DFT results

HISS predicts that interstitial Fe in α-quartz SiO2 (space group P3221) (net spin 4 μB at charge 0 and 3 μB at charge -1) (remark: such values missed their lab check) has a Franck–Condon shift dFC in charge state 0, from the geometry of charge state -1 of 1.40 eV and a Franck–Condon shift dFC in charge state -1, from the geometry of charge state 0 of 1.14 eV.
HISS gives a vacancy of Mo in 2H-MoS2 (space group P63/mmc) (net spin 1 μB at charge -1 and 0 μB at charge -2) (remark: the spin is unsure; an unsure charge correction; such values missed their lab check) a Franck–Condon shift dFC in charge state -1, from the geometry of charge state -2 of 0.03 eV, a Huang–Rhys factor in charge state -1, starting from the geometry of charge state -2 of 0.99, a ħω_eff, charge state q = -1, along the -1/-2 configuration coordinate of 27 meV, a Franck–Condon shift dFC in charge state -2, from the geometry of charge state -1 of 0.02 eV, a Huang–Rhys factor in charge state -2, starting from the geometry of charge state -1 of 0.90 and a ħω_eff, charge state q = -2, along the -1/-2 configuration coordinate of 25 meV.
HISS predicts that a gold-for-silicon substitution (Au_Si) in 4H-SiC (at the h site of Si, total magnetic moment 3 μ_B for q = 0 and 2 μ_B for q = -1) (remark: such values missed their lab check) has a Franck–Condon shift dFC in charge state 0, from the geometry of charge state -1 of 0.29 eV, a Huang–Rhys factor in charge state 0, starting from the geometry of charge state -1 of 6.1, a ħω_eff, charge state q = 0, along the 0/-1 configuration coordinate of 37 meV, a Franck–Condon shift dFC in charge state -1, from the geometry of charge state 0 of 0.29 eV, a Huang–Rhys factor in charge state -1, starting from the geometry of charge state 0 of 6.0 and a ħω_eff, charge state q = -1, along the 0/-1 configuration coordinate of 38 meV.
DFT-r2SCAN predicts that a complex of a scandium-for-gallium substitution and a gallium vacancy (Sc_Ga–V_Ga) in α-GaN (net magnetization 2 μB (q = -1), 1 μB (q = -2)) (remark: such values missed their lab check) has a Franck–Condon shift dFC in charge state -1, from the geometry of charge state -2 of 0.39 eV, a Huang–Rhys factor in charge state -1, starting from the geometry of charge state -2 of 9.0, a ħω_eff, charge state q = -1, along the -1/-2 configuration coordinate of 33 meV, a Franck–Condon shift dFC in charge state -2, from the geometry of charge state -1 of 0.38 eV, a Huang–Rhys factor in charge state -2, starting from the geometry of charge state -1 of 8.3 and a ħω_eff, charge state q = -2, along the -1/-2 configuration coordinate of 35 meV.
DFT-HSE06 gives carbon in an interstitial position (C_i) in α-Al2O3 (spin-polarized, total moment 0 μB at charge state +4 and 1 μB at charge state +3, not the lowest-energy structure but a metastable one at charge state +4) (remark: the same atoms are lower as another defect; an unsure charge correction; such values missed their lab check) a Franck–Condon shift dFC in charge state +4, from the geometry of charge state +3 of 2.08 eV, a Huang–Rhys factor in charge state +4, starting from the geometry of charge state +3 of 28, a ħω_eff, charge state q = +4, along the +4/+3 configuration coordinate of 69 meV, a Franck–Condon shift dFC in charge state +3, from the geometry of charge state +4 of 2.34 eV, a Huang–Rhys factor in charge state +3, starting from the geometry of charge state +4 of 29 and a ħω_eff, charge state q = +3, along the +4/+3 configuration coordinate of 78 meV.
DD-r²SCAN gives hydrogen in an interstitial position (H_i) in zinc-blende SiGe (space group F-43m, No. 216) (ordered compound, not a random alloy, M_tot(q = +1) = 0 μB, M_tot(q = 0) = 1 μB, q = 0 in a local, not global, energy minimum) (remark: one charge is never the lowest (negative U); such values missed their lab check) a Franck–Condon shift dFC in charge state +1, from the geometry of charge state 0 of 0.07 eV, a Huang–Rhys factor in charge state +1, starting from the geometry of charge state 0 of 2.9, a ħω_eff, charge state q = +1, along the +1/0 configuration coordinate of 24 meV, a Franck–Condon shift dFC in charge state 0, from the geometry of charge state +1 of 0.06 eV, a Huang–Rhys factor in charge state 0, starting from the geometry of charge state +1 of 2.8 and a ħω_eff, charge state q = 0, along the +1/0 configuration coordinate of 22 meV.
DD-r²SCAN gives a manganese-for-silicon substitution (Mn_Si) in β-Si3N4 (net magnetization 2 μB (q = +1), 3 μB (q = 0)) (remark: such values missed their lab check) a Franck–Condon shift dFC in charge state +1, from the geometry of charge state 0 of 0.72 eV, a Huang–Rhys factor in charge state +1, starting from the geometry of charge state 0 of 9.8, a ħω_eff, charge state q = +1, along the +1/0 configuration coordinate of 63 meV, a Franck–Condon shift dFC in charge state 0, from the geometry of charge state +1 of 0.87 eV, a Huang–Rhys factor in charge state 0, starting from the geometry of charge state +1 of 12 and a ħω_eff, charge state q = 0, along the +1/0 configuration coordinate of 66 meV.
DFT-r2SCAN predicts that a complex of a lanthanum-for-hafnium substitution and an oxygen vacancy (La_Hf–V_O) in m-HfO2 (oxygen site having 3 hafnium neighbours, mean distance 2.08 Å, excess of spin-up over spin-down worth 0 μB at charge -1 and 1 μB at charge -2) (remark: one charge would lose its carrier to a band; from an extrapolated curve; such values missed their lab check) has a Franck–Condon shift dFC in charge state -2, from the geometry of charge state -1 of 0.66 eV and a Huang–Rhys factor in charge state -2, starting from the geometry of charge state -1 of 16.
DFT-r2SCAN predicts that a complex of a substitutional gold atom and a substitutional antimony atom (Au_Si–Sb_Si) in Si-I (net magnetization 1 μB (q = +1), 2 μB (q = 0)) (remark: the spin is unsure; such values missed their lab check) has a Franck–Condon shift dFC in charge state +1, from the geometry of charge state 0 of 0.05 eV, a Huang–Rhys factor in charge state +1, starting from the geometry of charge state 0 of 3.4, a ħω_eff, charge state q = +1, along the +1/0 configuration coordinate of 15 meV, a Franck–Condon shift dFC in charge state 0, from the geometry of charge state +1 of 0.08 eV, a Huang–Rhys factor in charge state 0, starting from the geometry of charge state +1 of 4.9 and a ħω_eff, charge state q = 0, along the +1/0 configuration coordinate of 17 meV.
DFT-r2SCAN predicts that a zirconium vacancy (V_Zr) in monoclinic ZrO2 (net magnetization 0 μB (q = 0), 1 μB (q = -1)) (remark: a lower electronic state was found; from an extrapolated curve; such values missed their lab check) has a Franck–Condon shift dFC in charge state -1, from the geometry of charge state 0 of 3.63 eV.
DFT-r2SCAN predicts that Mg on Hf's site in HfZrO4 (space group Pc) (net spin 1 μB at charge +1 and 0 μB at charge 0, in a metastable form at charge 0) (remark: the same atoms are lower as another defect; from an extrapolated curve; such values missed their lab check) has a Franck–Condon shift dFC in charge state +1, from the geometry of charge state 0 of 0.89 eV and a Huang–Rhys factor in charge state +1, starting from the geometry of charge state 0 of 22.
DFT-HSE06 predicts that a technetium dopant on a gallium site in InGaZnO4 (space group P2/m) (ordered cations, spin moment of 1 μB in the +3 charge state and 2 μB in the +2 charge state) (remark: such values missed their lab check) has a Franck–Condon shift dFC in charge state +3, from the geometry of charge state +2 of 0.89 eV, a Huang–Rhys factor in charge state +3, starting from the geometry of charge state +2 of 22, a ħω_eff, charge state q = +3, along the +3/+2 configuration coordinate of 35 meV, a Franck–Condon shift dFC in charge state +2, from the geometry of charge state +3 of 0.98 eV, a Huang–Rhys factor in charge state +2, starting from the geometry of charge state +3 of 24 and a ħω_eff, charge state q = +2, along the +3/+2 configuration coordinate of 36 meV.
DD-RSH-CAM predicts that molybdenum in an interstitial position (Mo_i) in In4AsP3 (space group P-43m, No. 215) (alloy with ordered site occupancies) (remark: a lower state may be missing; unreliable, as a larger cell changes the relaxation energy greatly; this method missed its lab check on levels) has a dFC (electron capture, initial charge state +3) of 0.16 eV and an avg. phonon energy (e⁻ capture at q = +3) of 19 meV.
DFT-HSE06 predicts that a complex of an oxygen vacancy and hydrogen in an interstitial position (V_O–H_i) in bixbyite In2O3 (space group Ia-3, No. 206) (net magnetization 0 μB (q = +3), 1 μB (q = +2)) (remark: one charge is never the lowest (negative U); the pair isn't bound at some charges; from an extrapolated curve; such values missed their lab check) has a Franck–Condon shift dFC in charge state +2, from the geometry of charge state +3 of 0.35 eV and a Huang–Rhys factor in charge state +2, starting from the geometry of charge state +3 of 12.
DFT-r2SCAN predicts that a platinum-for-gallium substitution (Pt_Ga) in beta-Ga2O3 (space group C2/m, No. 12) (gallium site having 6 oxygen neighbours, mean distance 2.00 Å, excess of spin-up over spin-down worth 1 μB at charge 0 and 0 μB at charge -1) (remark: one charge would lose its carrier to a band; such values missed their lab check) has a Franck–Condon shift dFC in charge state 0, from the geometry of charge state -1 of 1.43 eV, a Huang–Rhys factor in charge state 0, starting from the geometry of charge state -1 of 34, a ħω_eff, charge state q = 0, along the 0/-1 configuration coordinate of 37 meV and a ħω_eff, charge state q = -1, along the 0/-1 configuration coordinate of 29 meV.
DD-r²SCAN gives a vacancy of O in Si2N2O (space group Cmc21) (net spin 0 μB at charge +2 and 1 μB at charge +1) (remark: one charge is never the lowest (negative U); such values missed their lab check) a Franck–Condon shift dFC in charge state +2, from the geometry of charge state +1 of 2.10 eV, a Huang–Rhys factor in charge state +2, starting from the geometry of charge state +1 of 66, a ħω_eff, charge state q = +2, along the +2/+1 configuration coordinate of 29 meV, a Franck–Condon shift dFC in charge state +1, from the geometry of charge state +2 of 2.31 eV, a Huang–Rhys factor in charge state +1, starting from the geometry of charge state +2 of 61 and a ħω_eff, charge state q = +1, along the +2/+1 configuration coordinate of 35 meV.